At the HSE06 level, Ta2RuFe3 (P6_3/mmc) shows a DOS within ~0.4 eV of E_F of 0.555 states/eV per atom, a near-E_F spin polarization of 23.50 % and a maximum local spin moment of 3.166 Bohr magnetons. According to rev-vdW-DF2, an atomically thin sheet of InSbS4 (P2/m) (1 layer) has a cleavage energy E_cl of 0.30 J m⁻². According to vdW-DF, the (0001) Au2In3 surface (P6_3/mmc) (19.9 Å film) (remark: doubtful) has a DOS within ~0.2 eV of E_F of 0.466 states/eV per atom. At the PBEsol level, indium incorporated on the vanadium sublattice (In_V) in a sheet of HfVS2Se2 (1 in 6) (remark: doubtful: the cells may be in different spin or electronic states, so their differences needn't come from the stated change) shows a DOS within ~0.4 eV of E_F of 0.363 states/eV per atom, a near-E_F spin polarization of 24.98 %, a total magnetization of the cell of 1.974 Bohr magnetons and a maximum local spin moment of 0.839 Bohr magnetons. At the HSE06 level, the (10-10) surface of Ca3STe2 (P63/mmc) (7.3 Å film) (remark: doubtful: the cells may differ in a second way, such as a distortion that only some of them made, so their differences needn't come from the stated change) shows a calculated band gap of 1.25 eV. According to PBEsol, Hf substituting for Sc in Cs2ScCl5 (P4/mmm) (1 in 4) has a calculated largest eigenvalue gap in the neighborhood of the Fermi level of 3.501 eV and a calculated energy separation between the highest filled and lowest empty states of 0.000 eV. At the PBEsol level, platinum incorporated on the ruthenium sublattice (Pt_Ru) (site 4 of 4) in Ru7Ni3 (P-6m2) (4.76% Pt) shows a DOS within ~0.4 eV of E_F of 1.132 states/eV per atom, a near-E_F spin polarization of -17.99 %, a total magnetization of the cell of 3.687 Bohr magnetons and a maximum local spin moment of 0.577 Bohr magnetons. At the PBEsol level, LaY5PSb5 (Cm) shows a heat of formation of -1.25 eV/atom. According to r²SCAN, Hf substituting for Ta in TaWN2 (Cmc21) (1 in 8) has a DOS within ~0.4 eV of E_F of 0.378 states/eV per atom. At the PBEsol level, Sc3Hf (Pmmn) shows an average volume per atom of 22.8 Å^3/atom. At the PBEsol level, titanium incorporated on the indium sublattice (Ti_In) (next to 3 As and 1 P) in In4Ga3P3As4 (Cm) (1 in 12) shows an energy of substitution of -0.09 eV. At the r2SCAN+rVV10 level, the (11-20) Rh4Co surface (R-3m) (4.0 Å film) (remark: doubtful) shows a magnetic moment per atom of 0.67 Bohr magnetons per atom.